DFT results

- MnRhCuSn in F-43m, no. 216, at 15 GPa: PBEsol DOS within ~0.2 eV of E<sub>F</sub> 0.539 states/eV per atom, average electron speed at the Fermi level 4.713 10⁵ m/s, spin polarisation in the vicinity of the Fermi level -20.86 %, largest on-site spin moment 3.332 μ_B
- RuNbN<sub>2</sub> in P3m1, no. 156, at 6 GPa: PBE DOS within ~0.2 eV of E<sub>F</sub> 0.385 states/eV per atom, average electron speed at the Fermi level 5.347 10⁵ m/s
- Au<sub>5</sub>PdSn<sub>2</sub> in Pmm2, no. 25: PBEsol DOS within ~0.2 eV of E<sub>F</sub> 0.306 states/eV per atom
- Hf<sub>3</sub>Nb<sub>3</sub>C<sub>4</sub> in P3m1, no. 156: PBEsol DOS within ~0.2 eV of E<sub>F</sub> 0.498 states/eV per atom
- ordered Si<sub>0.5</sub>Ge<sub>0.5</sub> in P6<sub>3</sub>/mmc, no. 194: AM05 DOS within ~0.2 eV of E<sub>F</sub> 0.342 states/eV per atom, average electron speed at the Fermi level 11.72 10⁵ m/s, total energy per atom referenced to the zinc-blende (B3) structure 253.9 meV/atom
- TaVC in P3m1, no. 156: revTPSS DOS within ~0.2 eV of E<sub>F</sub> 0.356 states/eV per atom, average electron speed at the Fermi level 2.703 10⁵ m/s
- tantalum(III) nitride (TaN) in P-62m, no. 189: WC DOS within ~0.2 eV of E<sub>F</sub> 0.096 states/eV per atom
- ZrVS<sub>4</sub>, two-dimensional (2D) nanosheet: PBE DOS within ~0.2 eV of E<sub>F</sub> 0.503 states/eV per atom, spin polarisation in the vicinity of the Fermi level 81.77 %, largest on-site spin moment 0.959 μ_B
- niobium diphosphide (NbP<sub>2</sub>) in P6/mmm, no. 191: PBEsol (remark: doubtful) DOS within ~0.2 eV of E<sub>F</sub> 0.646 states/eV per atom, average electron speed at the Fermi level 6.581 10⁵ m/s
- rutile TaO2 in P42/mnm: PBE DOS within ~0.2 eV of E<sub>F</sub> 0.388 states/eV per atom
- Pd<sub>3</sub>Pt<sub>2</sub>NiSi<sub>3</sub> in Pm, no. 6: LDA DOS within ~0.2 eV of E<sub>F</sub> 0.212 states/eV per atom
- AuAlPI in R3m, no. 160, with the lattice vectors of AuAlPBr: r²SCAN DOS within ~0.2 eV of E<sub>F</sub> 0.334 states/eV per atom, average electron speed at the Fermi level 4.765 10⁵ m/s